Q: What does r2SCAN+rVV10 give for the (112) surface of Y2Ni2Sn (space group Immm) (no spin)?
A: The work function Φ is 3.69 eV.

Task: estimate the derived from AMSET without the carriers' screening of phonons (r2SCAN's bands fitted to HSE06's, with spin-orbit coupling), and from the phonons' Boltzmann equation (r2SCAN+U+rVV10) result for Hg2WO4 (space group C2/c).
Answer: p-type zT_max at 900 K with κ_lat extrapolated from 300 K 0.3645